First-principles data

[GGA-PBEsol] stage-1 LiC6, (10-10) surface, 7.5 Å film: work function = 5.58 eV
[GGA-PBE] simple cubic germanium (space group Pm-3m, no. 221), (111) surface, 4.6 Å film: work function = 3.52 eV; vs experiment: Ge (Fd-3m): work function 4.8 eV (single crystal, (111) face, photoelectric)
[RPBE+D3] LiAu3 (space group Pm-3m, no. 221), (111) surface, 4.6 Å film: work function = 4.39 eV
[DFT-LDA] magnesium (Mg) (space group R-3m, no. 166), (11-20) surface, 9.6 Å film: work function = 3.14 eV; vs experiment: Mg (hcp, P63/mmc): work function 3.66 eV
[GGA-PBEsol] AuGa (space group Pnma, no. 62), (010) surface, 3.7 Å film: work function = 4.61 eV
[GGA-PBEsol] NbAs (space group I41md), (110) surface, 6.1 Å film: work function = 3.89 eV
[GGA-PBE] VNiSi (space group F-43m, no. 216), (110) surface, 3.9 Å film: work function = 4.38 eV
[PBE+D3(BJ)] strontium hexaboride (SrB6) (space group Pm-3m, no. 221), (110) surface, 8.9 Å film: work function = 4.81 eV; vs experiment: SrB6 (Pm-3m): work function 2.67 eV (thermionic emission)
[RPBE] copper gallium telluride (CuGaTe2) (space group R-3m, no. 166), (11-20) surface, 8.1 Å film: work function = 4.65 eV
[RPBE] VSSe (space group P3m1, no. 156), two-dimensional structure, 1 layer (remark: doubtful): work function = 5.32 eV
[r2SCAN meta-GGA] VReSi4 (space group C2/m, no. 12), (100) surface, 7.7 Å film: work function = 4.54 eV
[GGA-PBE] HfTiSi2 (space group P21/m), (110) surface, 15.1 Å film: work function = 3.35 eV